DFT results

DFT-PBEsol predicts that a two-dimensional crystal of Zr2Sn2S4Te3Se (remark: doubtful) has a work function of 5.4 eV.